monoclinic Tl2CrHf2S6 (No. 12); r2SCAN meta-GGA; effective mass of electrons: 1.20 m0
rhombohedral Ba8P3NBr4 (No. 166); r2SCAN+rVV10; effective mass of electrons: 0.55 m0
monoclinic K4AgAuP2 (No. 12); r2SCAN+rVV10; effective mass of electrons: 0.34 m0
tetragonal MnSnRuO6 (No. 102); r2SCAN+U; effective mass of electrons: 2.00 m0
trigonal K2Pt(SH)6 (No. 147); r2SCAN+rVV10; effective mass of electrons: 1.20 m0
monoclinic manganese(IV) sulfate (Mn(SO4)2) (No. 12); r2SCAN+U+rVV10; effective mass of electrons: 16.00 m0
orthorhombic Cd2UWO8 (No. 65); r2SCAN meta-GGA; effective mass of electrons: 44.00 m0
monoclinic K3Rh(C2O4)2Cl2·4H2O (No. 12); r2SCAN meta-GGA; effective mass of electrons: 8.50 m0
tetragonal BeCdSn2As4 (No. 121); r2SCAN+rVV10; effective mass of electrons: 0.12 m0
orthorhombic copper magnesium tin selenide (Cu2MgSnSe4) (No. 31); r2SCAN meta-GGA; effective mass of electrons: 0.10 m0
orthorhombic Ca2TiO4 (No. 62); r2SCAN meta-GGA; effective mass of electrons: 1.20 m0
monoclinic C12H14AgN3O3S (No. 7); r2SCAN+rVV10; effective mass of electrons: 4.20 m0
monoclinic Rb2BaO2 (No. 14); r2SCAN+rVV10; effective mass of electrons: 0.44 m0
monoclinic Rb2Mg2S3 (No. 12); r2SCAN+rVV10; effective mass of electrons: 0.34 m0
tetragonal RaHAt (No. 129); r2SCAN+rVV10; effective mass of electrons: 0.45 m0
trigonal CaMgBe2H8 (No. 147); r2SCAN meta-GGA; effective mass of electrons: 0.92 m0
Rb2AgF6 (I4/mmm); r2SCAN meta-GGA; effective mass of electrons: 3.10 m0
orthorhombic NaLiMnCl4 (No. 74); r2SCAN+U; effective mass of electrons: 2.80 m0
C8H24La2O20P4 (P-1); r2SCAN+rVV10; effective mass of electrons: 9.50 m0
orthorhombic Pb3O2Br2 (No. 62); r2SCAN+rVV10; effective mass of electrons: 0.48 m0
KCdVCl6 (Cc); r2SCAN+U+rVV10; effective mass of electrons: 30.00 m0
In2Se2S (I41md); r2SCAN+rVV10; effective mass of electrons: 0.26 m0
trigonal PdCrPaO6 (No. 163); r2SCAN meta-GGA; effective mass of electrons: 2.10 m0
monoclinic Ti4V2O9 (No. 9); r2SCAN+U; effective mass of electrons: 12.00 m0